Simulation summary

crystal & system & functional & remark & E$_{removal}$ (neutral HBr to infinite separation, unrelaxed) [eV] \\
\hline
bare m-HfO$_{2}$($\bar{1}$11) surface with HBr added (6.9 per nm²) & recoil ejection of HBr from the surface, 0 K, 1.31 nm² cell, kick of HBr as one unit along the outward surface normal, not covalently bound, Br outermost & DFT (r2SCAN) & not checked against measurements & 0.36 \\